First-principles data

At the r²SCAN level, interstitial B in zinc-blende GeSi (F-43m) (remark: this charge state isn't settled) shows a nearest-neighbor B-Si distance (charge state -1) of 1.98 Å.
At the DD-RSH-CAM level, C-site B (B_C) in 4H-silicon carbide (P6_3mc) (Wyckoff 2a site, 4-fold coordinated by Si, mean neighbour distance 1.89 Å) shows a nearest-neighbor B-Si distance (charge state +1) of 1.93 Å, a distance of the B atom from the lattice site, charge +1 of 0.06 Å, a nearest-neighbor B-Si distance (charge state 0) of 1.92 Å and a distance of the B atom from the lattice site, charge 0 of 0.05 Å.
At the DD-RSH-CAM level, O-site B (B_O) in sinoite (disilicon dinitride oxide) shows a nearest-neighbor B-Si distance (charge state 0) of 1.91 Å, a distance of the B atom from the lattice site, charge 0 of 0.50 Å, a nearest-neighbor B-Si distance (charge state -1) of 1.86 Å, a distance of the B atom from the lattice site, charge -1 of 0.52 Å, a nearest-neighbor B-Si distance (charge state -2) of 1.86 Å and a distance of the B atom from the lattice site, charge -2 of 0.58 Å.